Formula, Symmetry, Functional, Electronic density of states near the Fermi level (within about 0.2 eV) [states/eV per atom], Average Fermi velocity [10⁵ m/s]
Hf3Mo, Immm, AM05, 0.954, 3.697
Ni3Al (trinickel aluminide), Fm-3m, AM05, 0.724, 2.968